Computed values

Crystal	Symmetry	System	Functional	Remark	Result
MgLa3In12	P4/mmm	Ba substituting for La (site 1 of 2), 1 in 6	SG4	doubtful: it includes the strain energy of another functional's geometry	substitution energy E_sub 1.1 eV
Pb₃CdSSe₃	Cm	(010)-oriented surface, 8.4 Å film	PBEsol	-	electron affinity (EA) 3.5 eV